Calculated properties

According to r2SCAN, As2 Ba1 Co1 Fe1 [I-4m2, No. 119] has an E_form of -0.6 eV/atom.